Simulation summary

* C15 LaAl₂, after r2SCAN structural relaxation: r2SCAN meta-GGA mean Fermi velocity v_F 4.75 ×10⁵ m/s
* Cu₄Zr₃Si₆ [I4/mmm], after r2SCAN structural relaxation: r2SCAN + spin-orbit coupling mean Fermi velocity v_F 6.16 ×10⁵ m/s
* AlLa₃C [Pm3̄m], after r2SCAN structural relaxation: r2SCAN meta-GGA mean Fermi velocity v_F 3.29 ×10⁵ m/s
* Sn₄IrLi [I4/mcm], after r2SCAN structural relaxation: r2SCAN meta-GGA mean Fermi velocity v_F 6.31 ×10⁵ m/s
* MoAl4 [Cm], r2SCAN structure, axes c < a < b: HSE06 hybrid DFT mean Fermi velocity v_F 3.58 ×10⁵ m/s
* spinel Rh₂CuS₄ [Fd3̄m], after r2SCAN structural relaxation: LAK mean Fermi velocity v_F 1.79 ×10⁵ m/s
* BaRh2P2 [I4/mmm], r2SCAN structure: LAK mean Fermi velocity v_F 4.94 ×10⁵ m/s
* YRu2P2 [I4/mmm], r2SCAN structure: DFT (PBEsol) mean Fermi velocity v_F 5.79 ×10⁵ m/s
* InAuLa [P6̄2m], after r2SCAN structural relaxation: DFT (PBEsol) mean Fermi velocity v_F 4.00 ×10⁵ m/s
* Cd₃Au [P6₃cm], after r2SCAN structural relaxation: DFT (PBEsol) mean Fermi velocity v_F 12.0 ×10⁵ m/s
* NiAs-type NiBi [P63/mmc], r2SCAN structure: HSE06 hybrid DFT mean Fermi velocity v_F 10.2 ×10⁵ m/s
* Rh₅Si₃ [Pbam], r²SCAN meta-GGA geometry, axes labelled b, a, c from longest to shortest: LAK mean Fermi velocity v_F 3.09 ×10⁵ m/s